- LiBaSr2Sc2GaAs2O5 [I-4m2, no. 119]: r2SCAN meta-GGA smallest principal value of the conduction-band effective mass tensor 0.30 m_e, electron effective mass in the heaviest direction 2.86 m_e, interband spacing to the next-higher band at the electron band edge 0.14 eV, smallest vertical gap to the next band up among states near the conduction band edge 0.03 eV, abs(Ec↑ − Ec↓) 0.00 eV, minimum eigenvalue of the hole effective-mass tensor 0.43 m_e